First-principles data

[PBEsol] Sr2AsCl (R-3m, no. 166) (remark: doubtful): static permittivity = 14.7